Simulation summary

KCl₂ in C2/m, (001) slab, film thickness 8.8 Å by DFT (r2SCAN) -> surface energy 0.2 J/m^2
Th₂Pd₂In in P4/mbm, (100) slab, film thickness 11.7 Å by BEEF-vdW (remark: doubtful: it includes the strain energy of another functional's geometry) -> surface energy 1.5 J/m^2
KBiTe₂ in R3̄m, (112̄0) slab, film thickness 6.8 Å by DFT (PBEsol) -> surface energy 0.4 J/m^2
Rh₂Al₃ in P3̄m1, (0001) slab, film thickness 10.2 Å by vdW-DF3-opt1 (remark: doubtful: it includes the strain energy of another functional's geometry) -> surface energy 1.7 J/m^2
ZrNb₂Mo in P4/mmm, (110) slab, film thickness 9.1 Å by DFT (r2SCAN) -> surface energy 2.0 J/m^2
TaNbWMo in P4mm, (110) slab, film thickness 4.5 Å by DFT (LDA) (remark: doubtful: it includes the strain energy of another functional's geometry) -> surface energy 3.1 J/m^2
PtNi₃Al₄ in I4/mmm, (100) slab, film thickness 4.1 Å by hybrid DFT (HSE06) (remark: doubtful: it includes the strain energy of another functional's geometry) -> surface energy 1.7 J/m^2
CsK₄H₅ in C2/m, (100) slab, film thickness 11.7 Å by DFT (r2SCAN) -> surface energy 0.3 J/m^2
Cu₂HgSiSe₂Te₂ in Fmm2, (110) slab, film thickness 5.9 Å by DFT (LDA) (remark: doubtful: it includes the strain energy of another functional's geometry) -> surface energy 0.5 J/m^2
MgY₂Te₄ in C2/m, (010) slab, film thickness 10.6 Å by rSCAN (remark: doubtful: it includes the strain energy of another functional's geometry) -> surface energy 0.5 J/m^2
SrCa₅Zn₄ in P4/mmm, (110) slab, film thickness 5.2 Å by PET-OMat-S (machine-learned potential) -> surface energy 0.5 J/m^2
SrIrNiZn in R3m, (112̄0) slab, film thickness 8.4 Å by DFT (r2SCAN) -> surface energy 1.4 J/m^2
Rb₂UO₄ in I4/mmm, (100) slab, film thickness 8.7 Å by DFT (r2SCAN) -> surface energy 0.6 J/m^2
Nb₄Au in C2/m, (001) slab, film thickness 5.4 Å by DFT (LDA) (remark: doubtful: it includes the strain energy of another functional's geometry) -> surface energy 2.5 J/m^2
UBC in Cmcm, (100) slab, film thickness 3.6 Å by MACE-MPA-0 (machine-learned potential) -> surface energy 2.1 J/m^2
GdAuSn in P6₃mc, (101̄0) slab, film thickness 4.0 Å by DFT (PBEsol) -> surface energy 1.3 J/m^2
MgY₂ in Cmcm, (001) slab, film thickness 5.4 Å by DFT (r2SCAN) -> surface energy 1.0 J/m^2
CoNi₄Al₅ in C2/m, (100) slab, film thickness 11.7 Å by hybrid DFT (HSE06) (remark: doubtful: it includes the strain energy of another functional's geometry) -> surface energy 2.0 J/m^2
orthorhombic Ti₃Sn, (110) slab, film thickness 5.0 Å by DFT (r2SCAN) -> surface energy 1.6 J/m^2
CdHgZn3Se5 in Imm2, (100) surface, 6.2 Å film by DFT (LDA) (remark: doubtful: it includes the strain energy of another functional's geometry) -> surface energy 0.5 J/m^2
Ba₂CdBi₂ in Cmc2₁, (100) slab, film thickness 10.0 Å by DFT (PBEsol) -> surface energy 0.6 J/m^2
RuRhCoAl in P3m1, (112̄0) slab, film thickness 8.2 Å by HISS (remark: doubtful: it includes the strain energy of another functional's geometry) -> surface energy 2.1 J/m^2
Ta₂NbMo₈ in C2/m, (001) slab, film thickness 13.7 Å by DFT (r2SCAN) -> surface energy 3.5 J/m^2
Co₈Pt₃ in C2/m, (100) slab, film thickness 7.8 Å by r²SCAN+rVV10 (remark: doubtful: it includes the strain energy of another functional's geometry) -> surface energy 2.8 J/m^2